Calculated properties

BSE on r2SCAN predicts that 2H-CuAlO2 (P6_3/mmc) has an oxygen K-edge XANES linear dichroic signal of 2.50 Mb and a BSE core-exciton binding energy of the first O K-edge peak of 0.8 eV. BSE on r2SCAN gives K3(O2)Br (P4/mmm) an oxygen K-edge XANES linear dichroic signal of 16.36 Mb and a BSE core-exciton binding energy of the first O K-edge peak of 3.0 eV. BSE on r2SCAN gives (OF2)(CF4) (Cm) an oxygen K-edge XANES linear dichroic signal of 24.32 Mb and a BSE core-exciton binding energy of the first O K-edge peak of 9.2 eV. BSE on r2SCAN gives Ag2NOF7 (C2) an oxygen K-edge XANES linear dichroic signal of 14.35 Mb and a BSE core-exciton binding energy of the first O K-edge peak of 5.0 eV. BSE on r2SCAN gives TaOF3 (Immm) an oxygen K-edge XANES linear dichroic signal of 5.21 Mb and a BSE core-exciton binding energy of the first O K-edge peak of 0.8 eV. BSE on r2SCAN gives Rb4Hf2(O2)F10 (C2/m) an oxygen K-edge XANES linear dichroic signal of 17.95 Mb and a BSE core-exciton binding energy of the first O K-edge peak of 6.5 eV. BSE on r2SCAN gives (NO)(PF6) (Cc) an oxygen K-edge XANES linear dichroic signal of 15.47 Mb and a BSE core-exciton binding energy of the first O K-edge peak of 7.9 eV. BSE on r2SCAN gives NOF (Pnma) an oxygen K-edge XANES linear dichroic signal of 13.82 Mb and a BSE core-exciton binding energy of the first O K-edge peak of 6.1 eV.